Q: What does HISS give for interstitial H in amorphous In-Ga-Sn-Zn oxide (In:Ga:Sn:Zn = 2:1:1:2) (145-atom sample no. 1, Fermi level at the conduction band minimum, against ½H2) (remark: a learned potential made the glass; not checked against measurements)?
A: The formation energy E^f[X^q] of the lowest-energy site, q = +1 is -0.85 eV, the formation energy at the energetically preferred site for net charge -1, taking only the hydride form for the -1 state is 0.90 eV and the formation energy of a hydroxyl with two nearby trapped electrons at the most stable site in charge state -1 is 0.23 eV.